Computed values

Compound & Case & Theory & Remark & C 1s binding energy (referenced to the vacuum level of the adsorbate-free surface, calibrated to one measured line) [eV] \\
\hline
(101)-oriented α-cristobalite SiO$_{2}$ with a single-silanol surface concentration of 4.9 × 10¹⁴ cm⁻² & C atom (in C8H26N4Zr; bonded to 3 H and N; one of 8 alike) of reacted Zr(NMe2)4 (turned into C8H26N4Zr (with H2 from the slab, on O)), surface coverage 0.61 nm⁻² & HSE06 ΔSCF on r2SCAN+rVV10 geometries & its lab check passed, but had no case like this; other products may be lower & 291.39 \\